Calculated properties

| compound | symmetry | functional | formation energy [eV atom⁻¹] |
|---|---|---|---|
| trigonal Al2K2Sb2O7 | P-3m1, no. 164 | r²SCAN | -2.34 |
| cubic InZn2TlF6 | Fm-3m, no. 225 | PBE0 | -2.18 |
| Li13Co6RuO20 | P1 | r²SCAN+U | -1.71 |
| FeNi3Be4 | P4/mmm | r²SCAN | -0.37 |
| orthorhombic PtRhCe | Imma, no. 74 | r²SCAN | -0.96 |
| hexagonal U2Si | P6/mmm, no. 191 | r²SCAN | -0.09 |
| monoclinic EuCaH4 | P2_1/m, no. 11 | GGA-PBE | -0.57 |
| SrGaGe | P-6m2 | r²SCAN | -0.61 |
| triclinic Re2Na7N7 | P-1, no. 2 | r²SCAN | -0.35 |
| orthorhombic CrNi2LiO4 | Imma, no. 74 | r²SCAN+U | -1.75 |
| trigonal Ac2Ba4GeTe5 | P-3m1, no. 164 | r²SCAN+rVV10 | -1.88 |
| tetragonal Os2ZrSi2 | I4/mmm, no. 139 | r²SCAN | -0.66 |
| rhombohedral Ti3Li4Cl8 | R3m, no. 160 | r²SCAN | -1.65 |
| triclinic Sn5Cs2Xe3S10 | P-1, no. 2 | r²SCAN | -0.58 |
| tetragonal WNiEu2O6 | I4/m, no. 87 | r²SCAN | -2.62 |
| Nb3InH | Ama2 | r²SCAN | -0.16 |